DFT results

Formula  Method  Remark  Segregation energy from its most stable site in bulk Mo (negative if bound) [eV]
aluminum diffusion along the Σ=13 (431)[-111] symmetric tilt boundary of body-centred cubic Mo  RPBE  the same calculation in r2SCAN missed its lab check  -0.11